Simulation summary

When the Vac_O× defect (3-fold site) in cubic Hf₃TiO₈ (space group P4̄3m) (24-atom simulation cell) is calculated with PBEsol, the calculated maximum bandgap in the neighbourhood of the Fermi energy is 2.638 eV and the calculated gap between the highest occupied and lowest unoccupied levels is 0.256 eV.